{"formula": "oxygen interstitial near the heterointerface of an amorphous HfO2 film on amorphous SiO2", "case": "on the amorphous HfO2 side of interface 1 at 1.3 Å, 3 Hf neighbours in the +1 state and 1 Hf + 1 Si in the -2 state", "xc": "DFT-r2SCAN", "remark": "one site in one model; a metastable level in HSE06; the glass itself may hold the carrier; includes a wider rearrangement of the stack; not converged with the cell's size; its depth differs with its charge; the same calculation in HSE06 missed its lab check", "transition level above valence band of amorphous HfO2 (-1/-2) [eV]": 0.37}
{"formula": "V_O with added H near the a-HfO2/a-Al2O3 interface", "case": "within non-crystalline Al2O3, 1.9 Å from interface no. 1", "xc": "HISS", "remark": "one site in one model; the passivant doesn't stay bonded at the defect; the same calculation in HSE06 missed its lab check", "transition level above valence band of amorphous HfO2 (+3/+1) [eV]": 3.51}